Computed values

## 5-layer stack of BN in Ab Bc Ca Ac Ba stacking, stacking notation starts at the bottom, capitals mark anions
rev-vdW-DF2 with spin-orbit coupling results
remark: not checked against measurements
E_CBM(M) − E_vac (top side): -1.946 eV
fraction of the CBM probability density in layer 1 from the bottom: 2 %
fraction of the CBM probability density in layer 2 from the bottom: 13 %
fraction of the CBM probability density in layer 3 from the bottom: 41 %
fraction of the CBM probability density in layer 4 from the bottom: 36 %
fraction of the CBM probability density in layer 5 from the bottom: 8 %

## a 5-layer stack of MoS2 in AbA BaB AcA CaC AcA stacking, sites lettered from the bottom, anions in capitals
rev-vdW-DF2 with spin-orbit coupling results
remark: not checked against measurements
EC − E_vac,top at 0.53 of the Γ→K path: -4.637 eV
fraction of the CBM probability density in layer 1 from the bottom: 15 %
fraction of the CBM probability density in layer 2 from the bottom: 39 %
fraction of the CBM probability density in layer 3 from the bottom: 27 %
fraction of the CBM probability density in layer 4 from the bottom: 14 %
fraction of the CBM probability density in layer 5 from the bottom: 5 %